{"formula": "gas-phase dissociative electron attachment e⁻ + Nb(NtBu)(NEt2)2 → Nb(NtBu)(NEt2) + NEt2⁻", "xc": "PBE0-D3(BJ)//ωB97X-D3(BJ)", "remark": "not checked against measurements; a ground state's spin is unsure", "thermochemical threshold energy at 0 K [eV]": 3.19}
{"formula": "the gas-phase dissociative ionization e⁻ + HBr → Br⁺ + H + 2 e⁻", "xc": "B2GP-PLYP-D3(BJ)//ωB97X-D3(BJ)", "remark": "not checked against measurements", "thermochemical threshold energy at 0 K [eV]": 15.23}
{"formula": "formation of the TiF3⁺/F⁻ ion pair in electron collisions with free TiF4 molecules", "xc": "ωB97M-V//ωB97X-D3(BJ)", "remark": "not checked against measurements", "thermochemical threshold energy at 0 K [eV]": 11.70}
{"formula": "gas-phase dissociative electron attachment e⁻ + GeMe2(OMe)2 → GeMe2(OMe)⁻ + OCH3", "xc": "r2SCAN-D4//ωB97X-D3(BJ)", "remark": "not checked against measurements", "thermochemical threshold energy at 0 K [eV]": 2.32}
{"formula": "gas-phase dissociative electron attachment e⁻ + InH2(OSiMe3) → InH(OSiMe3)⁻ + H", "xc": "r2SCAN-D4//ωB97X-D3(BJ)", "remark": "not checked against measurements", "thermochemical threshold energy at 0 K [eV]": 0.85}
{"formula": "electron-impact ion-pair formation from gas-phase GeF3I giving I⁺ and GeF3⁻", "xc": "CCSD(T)//ωB97X-D3(BJ)", "remark": "not checked against measurements", "thermochemical threshold energy at 0 K [eV]": 9.27}
{"formula": "fragmentation of a free OsO molecule into atomic osmium and the O⁻ anion upon electron capture", "xc": "ωB97M-V//ωB97X-D3(BJ)", "remark": "not checked against measurements; a ground state's spin is unsure; spin-contaminated; lacks the spin-orbit correction", "thermochemical threshold energy at 0 K [eV]": 3.27}
{"formula": "electron-induced heterolytic dissociation MoF5(NH2) → MoF5⁻ + NH2⁺ in the gas phase", "xc": "B2GP-PLYP-D3(BJ)//ωB97X-D3(BJ)", "remark": "not checked against measurements", "thermochemical threshold energy at 0 K [eV]": 10.16}
{"formula": "process NbF2(g) + e⁻ → NbF(g) + F⁺(g) + 2e⁻", "xc": "r2SCAN-D4//ωB97X-D3(BJ)", "remark": "not checked against measurements", "thermochemical threshold energy at 0 K [eV]": 24.10}
{"formula": "dissociative electron capture by gaseous CBrI to give CI⁻ and atomic bromine", "xc": "PBE0-D3(BJ)//ωB97X-D3(BJ)", "remark": "not checked against measurements", "thermochemical threshold energy at 0 K [eV]": 0.98}
{"formula": "dissociative electron capture by gaseous Ge(O)H to give GeO⁻ and atomic hydrogen", "xc": "r2SCAN-D4//ωB97X-D3(BJ)", "remark": "not checked against measurements", "thermochemical threshold energy at 0 K [eV]": 0.46}
{"formula": "process e⁻ + Ru(CO)4(NH3) → Ru(CO)3(NH3)⁻ + CO (DEA, gas phase)", "xc": "B2GP-PLYP-D3(BJ)//ωB97X-D3(BJ)", "remark": "not checked against measurements", "thermochemical threshold energy at 0 K [eV]": 0.41}
{"formula": "process SF3Cl(g) + e⁻ → SF3(g) + Cl⁺(g) + 2e⁻", "xc": "r2SCAN-D4//ωB97X-D3(BJ)", "remark": "not checked against measurements", "thermochemical threshold energy at 0 K [eV]": 15.40}
{"formula": "gas-phase electron–CHI3 collision process yielding the CHI2⁺ fragment ion, a neutral I atom and 2 free electrons", "xc": "r2SCAN-D4//ωB97X-D3(BJ)", "thermochemical threshold energy at 0 K [eV]": 9.49}
{"formula": "gas-phase electron–AsHBr collision process yielding the AsH⁺ fragment ion, a neutral Br atom and 2 free electrons", "xc": "B2GP-PLYP-D3(BJ)//ωB97X-D3(BJ)", "remark": "not checked against measurements", "thermochemical threshold energy at 0 K [eV]": 12.06}
{"formula": "gas-phase electron–GaF(OH)2 collision process yielding the Ga(OH)2⁺ fragment ion, a neutral F atom and 2 free electrons", "xc": "ωB97M-V//ωB97X-D3(BJ)", "remark": "not checked against measurements", "thermochemical threshold energy at 0 K [eV]": 13.07}